DFT results

## SrAl3CmO7 (Cmm2)
r²SCAN results
Al 3p PDOS per atom integrated over occupied states: 0.7
occupied Al 3p band centre relative to the VBM: -3.48 eV
Cm 6d orbital occupancy per atom: 1.1
center of gravity of occupied Cm 6d states relative to the valence band edge Ev: -2.78 eV
Cm 5f orbital occupancy per atom: 7.1
center of gravity of occupied Cm 5f states relative to the valence band edge Ev: -0.66 eV

## La5AuSn2 (Pbam)
r²SCAN results
La 5d PDOS per atom integrated over occupied states: 2.1
EF-referenced center of mass of the occupied La 5d partial DOS: -1.56 eV
La 4f PDOS per atom integrated over occupied states: 0.1
EF-referenced center of mass of the occupied La 4f partial DOS: -1.34 eV
Au 5d PDOS per atom integrated over occupied states: 9.4
EF-referenced center of mass of the occupied Au 5d partial DOS: -5.20 eV

## NiCuAu4 (C2/m)
r²SCAN results
Ni 3d PDOS per atom integrated over occupied states: 8.9
EF-referenced center of mass of the occupied Ni 3d partial DOS: -1.34 eV
Cu 3d PDOS per atom integrated over occupied states: 9.8
EF-referenced center of mass of the occupied Cu 3d partial DOS: -2.38 eV
Au 5d PDOS per atom integrated over occupied states: 9.7
EF-referenced center of mass of the occupied Au 5d partial DOS: -4.58 eV

## La2Zn2In (Cmmm)
r²SCAN results
In 5s PDOS per atom integrated over occupied states: 1.3
EF-referenced center of mass of the occupied In 5s partial DOS: -5.30 eV
In 5p PDOS per atom integrated over occupied states: 2.3
EF-referenced center of mass of the occupied In 5p partial DOS: -1.44 eV

## Hf3Ir2AuAl3 (P-62m)
r²SCAN results
Hf 5d PDOS per atom integrated over occupied states: 3.0
EF-referenced center of mass of the occupied Hf 5d partial DOS: -3.08 eV
Ir 5d PDOS per atom integrated over occupied states: 8.0
EF-referenced center of mass of the occupied Ir 5d partial DOS: -3.42 eV
Au 5d PDOS per atom integrated over occupied states: 9.5
EF-referenced center of mass of the occupied Au 5d partial DOS: -6.47 eV

## Li6Au5Zn (C2/m)
r²SCAN results
Au 5d PDOS per atom integrated over occupied states: 9.8
EF-referenced center of mass of the occupied Au 5d partial DOS: -4.65 eV
Zn 3d PDOS per atom integrated over occupied states: 10
EF-referenced center of mass of the occupied Zn 3d partial DOS: -7.46 eV

## CaSiP2 (C2/c)
r²SCAN results
Si 3p PDOS per atom integrated over occupied states: 2.5
P 3p PDOS per atom integrated over occupied states: 4.2
occupied P 3p band centre relative to the VBM: -2.48 eV

## Ti6NbIn3 (P21/m)
r²SCAN results
In 5p PDOS per atom integrated over occupied states: 2.6
EF-referenced center of mass of the occupied In 5p partial DOS: -2.57 eV

## CaPb4Te5 (I4/mmm)
r2SCAN+rVV10 results
Pb 6s PDOS per atom integrated over occupied states: 1.9
occupied Pb 6s band centre relative to the VBM: -7.49 eV
Pb 6p PDOS per atom integrated over occupied states: 1.8
Te 5s PDOS per atom integrated over occupied states: 1.8
occupied Te 5s band centre relative to the VBM: -10.57 eV
Te 5p PDOS per atom integrated over occupied states: 4.6

## ordered Sr3Sb0.5AsP0.5 (P21/c)
r2SCAN+rVV10 results
As 4p PDOS per atom integrated over occupied states: 4.9
occupied As 4p band centre relative to the VBM: -0.72 eV
P 3p PDOS per atom integrated over occupied states: 5.0
occupied P 3p band centre relative to the VBM: -1.03 eV

## C12H26Br2CaN6O8 (P-1)
r2SCAN+rVV10 results
H 1s PDOS per atom integrated over occupied states: 0.5
occupied H 1s band centre relative to the VBM: -6.84 eV
Br 4p PDOS per atom integrated over occupied states: 5.7
occupied Br 4p band centre relative to the VBM: -0.98 eV

## Ni2CuZn (P4/mmm)
r²SCAN results
Ni 3d PDOS per atom integrated over occupied states: 9.0
EF-referenced center of mass of the occupied Ni 3d partial DOS: -1.60 eV
Cu 3d PDOS per atom integrated over occupied states: 9.8
EF-referenced center of mass of the occupied Cu 3d partial DOS: -2.87 eV
Zn 3d PDOS per atom integrated over occupied states: 10
EF-referenced center of mass of the occupied Zn 3d partial DOS: -7.31 eV